According to PBEsol on HSE06 geometries, a Mn_{Ga}-S_{N} pair in wurtzite gallium mononitride (space group P6_3mc) (charge +1, spin 2, about Cs symmetry, nucleus: Ga with 4 N at 1.93 to 1.96 Å, 2.95 Å from the atom with the most spin) (remark: the isotropic part lacks core polarization) has a ⁶⁹Ga isotropic hyperfine coupling of 17.2 MHz and an anisotropic part (A∥ − a_iso)/2 of the ⁶⁹Ga hyperfine interaction of 1.12 MHz.

At the PBEsol on HSE06 geometries level, a Ge_{Ga}-Ti_{Ga} pair in beta-gallium sesquioxide (charge +1, spin 1/2, on the Ga site with 4 O at a mean 1.84 Å and the Ga site with 6 O at a mean 2.00 Å, about C1 symmetry, nucleus: Ga with 6 O at 1.93 to 2.04 Å, 3.11 Å from the atom with the most spin) (remark: rough, as it's sensitive to the k-mesh; the isotropic part lacks core polarization) shows a ⁶⁹Ga isotropic hyperfine coupling of 232 MHz and an anisotropic part (A∥ − a_iso)/2 of the ⁶⁹Ga hyperfine interaction of 0.91 MHz.